Computed values

With r²SCAN, we obtain for Rb2Zr3OF12 (space group R-3m) a F 2p orbital occupancy per atom of 5.6 and a centre of gravity of the occupied F 2p states with respect to the top of the valence band of -2.03 eV.

With r²SCAN, we obtain for MnNi9Sn2 (space group P4/mmm) a Sn 5p orbital occupancy per atom of 3.0 and a Sn 5p-band center vs. E_F (occupied states) of -4.59 eV.

With r²SCAN, we obtain for LaAu6In (space group Pmm2) an In 5s orbital occupancy per atom of 1.3, an In 5s-band center vs. E_F (occupied states) of -6.04 eV, an In 5p orbital occupancy per atom of 2.3 and an In 5p-band center vs. E_F (occupied states) of -3.91 eV.

With r²SCAN+rVV10, we obtain for (ClO2)RhF5 (space group P21/c) a F 2p orbital occupancy per atom of 5.5 and a centre of gravity of the occupied F 2p states with respect to the top of the valence band of -3.79 eV.

With r²SCAN, we obtain for Ca2YCu4Ge4 (space group Immm) an Y 4d orbital occupancy per atom of 2.1, an Y 4d-band center vs. E_F (occupied states) of -2.37 eV, a Cu 3d orbital occupancy per atom of 9.7, a Cu 3d-band center vs. E_F (occupied states) of -3.01 eV, a Ge 4s orbital occupancy per atom of 1.5 and a Ge 4s-band center vs. E_F (occupied states) of -8.55 eV.

Calculations on La2Pt9Al16 (space group Immm) with r²SCAN yield an Al 3p orbital occupancy per atom of 2.1 and an Al 3p-band center vs. E_F (occupied states) of -4.07 eV.

With r²SCAN, we obtain for KSc3Cr2O8(OH)6 (space group R-3m) a K 3p orbital occupancy per atom of 6.0, a centre of gravity of the occupied K 3p states with respect to the top of the valence band of -10.50 eV, a Sc 3d orbital occupancy per atom of 1.1, a centre of gravity of the occupied Sc 3d states with respect to the top of the valence band of -2.49 eV, a Cr 3d orbital occupancy per atom of 3.9 and a centre of gravity of the occupied Cr 3d states with respect to the top of the valence band of -3.63 eV.

Calculations on Ra2EuSbO6 (space group Fm-3m) with r²SCAN yield a Sb 5p orbital occupancy per atom of 1.1, a centre of gravity of the occupied Sb 5p states with respect to the top of the valence band of -4.33 eV, an O 2p orbital occupancy per atom of 5.1 and a centre of gravity of the occupied O 2p states with respect to the top of the valence band of -2.02 eV.